First-principles data

r2SCAN+rVV10 gives ZrS2 in P-3m1 (1T polytype, in shear on (0001) along [1-100], other stresses relaxed) (remark: the indices depend on the axes' setting, which may be turned 180° about c from the usual one) a Zr-S bond length (most elongated bond of this type) under a shear strain of 0% of 2.566 Å, a Zr-S bond length (most elongated bond of this type) under a shear strain of 1.4% of 2.566 Å, a Zr-S bond length (most elongated bond of this type) under a shear strain of 3.5% of 2.566 Å, a Zr-S bond length (most elongated bond of this type) under a shear strain of 7% of 2.566 Å, a Zr-S bond length (most elongated bond of this type) under a shear strain of 8.8% of 2.566 Å and a Zr-S bond length (most elongated bond of this type) under a shear strain of 10.5% of 2.566 Å.